Computed values

Within r²SCAN, URhIn [P-62m] (under biaxial strain of +1.5% in the (0001) plane, other dimensions fixed) is found to have a density of states within about 0.2 eV of the Fermi level of 1.211 states/eV per atom, a spin polarisation near the Fermi level of 37.84 % and a largest spin moment on one atom of 2.258 μB. Within GGA-PBEsol, ordered PtTe0.5Se0.5 [P4/mmm] is found to have a density of states within about 0.2 eV of the Fermi level of 0.529 states/eV per atom and a mean Fermi velocity of 10.60 10⁵ m/s. Within r²SCAN, W2B [I4/mcm] (uniaxially strained by -2.25% along [001], zero transverse strain) is found to have a density of states within about 0.2 eV of the Fermi level of 0.541 states/eV per atom, an energy relative to the unstrained cell of 11.36 meV/atom and a uniaxial stress, positive in tension of -13.37 GPa. Within LDA, RuPt2NiAl4 [Cmmm] (biaxially strained by -1% in the (010) plane) is found to have a density of states within about 0.2 eV of the Fermi level of 0.303 states/eV per atom. Within r²SCAN, RhCo3O [Pm-3m] is found to have a density of states within about 0.2 eV of the Fermi level of 1.024 states/eV per atom, a spin polarisation near the Fermi level of -80.76 % and a largest spin moment on one atom of 1.865 μB. Within GGA-PBEsol, FePt4Ni2Pd [Pm] is found to have a density of states within about 0.2 eV of the Fermi level of 1.163 states/eV per atom, a spin polarisation near the Fermi level of -46.42 % and a largest spin moment on one atom of 2.947 μB. Within WC, CdHg3S3Se [R3m] is found to have a density of states within about 0.2 eV of the Fermi level of 0.415 states/eV per atom. Within GGA-PBEsol, Hf2CoAl3 [Cmmm] is found to have a density of states within about 0.2 eV of the Fermi level of 0.743 states/eV per atom. Hf2PdAs4 [P-4m2] (+1.5% shear deformation between [110] and [001]) was studied in r²SCAN, where its density of states within about 0.2 eV of the Fermi level equals 0.341 states/eV per atom, its energy relative to the unstrained cell equals 0.773 meV/atom and its shear stress equals 0.891 GPa. LiYbAg2Sb2 [P-3m1] (-3% biaxial strain in the (0001) plane) was studied in r²SCAN (remark: doubtful: the average over energy may be far from the value at the Fermi level itself, and can even change the other way), where its density of states within about 0.2 eV of the Fermi level equals 1.115 states/eV per atom. Within HSE12s, ZrPt6Cu [P4/mmm] (under an applied pressure of 16 GPa) is found to have a density of states within about 0.2 eV of the Fermi level of 0.580 states/eV per atom. Within r²SCAN, ZrS [F-43m] is found to have a density of states within about 0.2 eV of the Fermi level of 1.058 states/eV per atom, a mean Fermi velocity of 3.607 10⁵ m/s and an energy relative to the P4/nmm structure of 516.8 meV/atom.